PBEsol predicts that rs-GaN with 12.5 cation% Be and 12.5 cation% Ge (σ = 0, single SQS configuration, Ga36Be6Ge6N48) (remark: not checked against measurements) has a cell length a of 4.212 angstrom. HSE06 on r2SCAN geometries predicts that InAlP2 (P-4m2) with 3.12% of the P sites occupied by C (6.8×10²⁰ cm⁻³) (ordered alloy, periodically repeated neutral dopants, lattice constants fixed at the undoped r2SCAN values, no SOC) (remark: this method missed its lab check) has a calculated ΔE_g (undoped host, same hole density, jellium background) of -0.005 eV, a hole effective mass from the plasma frequency (undoped host in jellium, same p) of 0.621 m_0 and an unscreened free-carrier plasma energy of the dopant-free host under p-type jellium doping to the same carrier concentration of 1.23 eV.